Calculated properties

r2SCAN ΔSCF on r2SCAN+rVV10 geometries predicts that a surface Ti atom (bonded to 5 O, and to O of the adsorbate; 2.5 Å below the adsorbate-free surface's top heavy atom) beside intact adsorbed EtOH on chlorinated rutile TiO2(110), with 2.6 terminal Cl and 2.6 bridging Cl per nm² (coverage = 0.87/nm2) (remark: its lab check passed, but had no case like this; its calibration, in a metal, may not carry over; less sure, as electrons probably drifted into a level that the hole pulls down; less sure for a transition metal in a compound) has a Ti 2p3/2 BE (vs. E_vac of the adsorbate-free surface, one-point calibration to experiment) of 464.46 eV.
PBEsol ΔSCF on r2SCAN+rVV10 geometries predicts that a surface Ti atom (bonded to 8 Si, and to Cl and W of the adsorbate; level with the adsorbate-free surface's top heavy atom; one of 2 alike) beside reacted WCl6 (split into Cl3W (on Si and Ti) and 3 × Cl (on Ti)) on bare C54-TiSi2(001) (coverage 0.64 per nm²) (remark: its lab check passed, but had no case like this; the thin slab distorts; the surface is metastable, as it has a lower form; its calibration, in a metal, may not carry over; other products may be lower) has a Ti 2p3/2 core-level binding energy relative to E_F (calibrated against one experimental peak) of 453.95 eV.
HSE06 ΔSCF on r2SCAN+rVV10 geometries gives a Ti atom (in C6H18N3Ti; bonded to 3 N, and to Ge of the surface) of the adsorbed product of the step Ge-H* + Ti(NMe2)4 → Ge-Ti(NMe2)3* + HNMe2 on H-terminated Ge(100)-(2×1) (one H per dimer atom) (coverage = 0.78/nm2) (remark: its lab check passed, but had no case like this; its calibration, in a metal, may not carry over; the product may have lower forms; less sure, as electrons probably drifted into a level that the hole pulls down; less sure for a transition metal in a compound) a Ti 2p3/2 BE (vs. E_vac of the adsorbate-free surface, one-point calibration to experiment) of 460.01 eV.
PBEsol ΔSCF on r2SCAN+rVV10 geometries predicts that a surface Ti atom (bonded to 5 N, and to Cl of the adsorbate; level with the adsorbate-free surface's top heavy atom; one of 3 alike) beside reacted GaCl3 (split into ClGa (on Ti) and 2 × Cl (on Ti)) on bare TiN (100) substrate (coverage = 0.86/nm2) (remark: its lab check passed, but had no case like this; its calibration, in a metal, may not carry over; other products may be lower) has a Ti 2p3/2 core-level binding energy relative to E_F (calibrated against one experimental peak) of 455.08 eV.